DFT results

Compound & Space group & Case & Theory & Result \\
\hline
NiPtTe$_{4}$ & #12 & - & PBE+D3(BJ) & cell volume per atom 23.0 A^3/atom \\
Ti$_{3}$CuAl$_{2}$ & #10 & (001) surface plane, 6.8 Å film & EAM (force field) & surface energy per unit area 1.07 J/m2 \\